Simulation summary

According to r2SCAN+rVV10, Au1 Gd1 Se1 Sr1 Te2 (space group Cmcm, no. 63) has a number of electrons in occupied 5d states per Gd atom of 2.0, a number of electrons in occupied 4f states per Gd atom of 7.1, an occupied Gd 4f band center relative to the valence band maximum of -5.57 eV, a number of electrons in occupied 5d states per Au atom of 9.7, an occupied Au 5d band center relative to the valence band maximum of -4.21 eV and a number of electrons in occupied 5s states per Te atom of 1.8.

At the r2SCAN meta-GGA level, Ga2 Ge1 Nb5 (space group I4/mcm, no. 140) shows a number of electrons in occupied 4s states per Ge atom of 1.2, a band center ε_4s − EF of occupied Ge states of -9.81 eV, a number of electrons in occupied 4p states per Ge atom of 2.8 and a band center ε_4p − EF of occupied Ge states of -4.01 eV.

At the r2SCAN meta-GGA level, Ca5 N8 Pu3 (space group R-3m, no. 166) shows a number of electrons in occupied 6d states per Pu atom of 1.8, a band center ε_6d − EF of occupied Pu states of -2.96 eV, a number of electrons in occupied 5f states per Pu atom of 4.9, a band center ε_5f − EF of occupied Pu states of -1.50 eV, a number of electrons in occupied 2p states per N atom of 4.2 and a band center ε_2p − EF of occupied N states of -2.39 eV.

According to r2SCAN meta-GGA, FeRhPdCu (space group F-43m) has a number of electrons in occupied 3d states per Fe atom of 6.4, a band center ε_3d − EF of occupied Fe states of -3.59 eV, a number of electrons in occupied 4d states per Rh atom of 8.5, a band center ε_4d − EF of occupied Rh states of -2.37 eV, a number of electrons in occupied 4d states per Pd atom of 9.3 and a band center ε_4d − EF of occupied Pd states of -3.31 eV.